Computed values

Formula  Symmetry  Functional  net spin moment [μB/atom]
monoclinic H1 Na1 O1  P21/c, no. 14  DFT (r2SCAN)  0.00